First-principles data

With DFT-PBE, we obtain for a neutral missing Fe atom in rhombohedral LuFeVO₄ in #160 (28-atom supercell) an electronic DOS in a window of about ±0.4 eV centered on the Fermi energy of 0.632 states/eV per atom, a DOS spin polarization near E_F of 2.65 %, a net spin magnetic moment per cell of 18.64 μ_B and a largest atomic spin magnetic moment of 3.648 μ_B.
Calculations on Nb on the W site (next to 8 Al and 4 Cu) in tetragonal W₂NiCuAl₄ in #123 (doped with 12.5% niobium) with DFT-PBEsol yield an electronic DOS in a window of about ±0.4 eV centered on the Fermi energy of 0.770 states/eV per atom.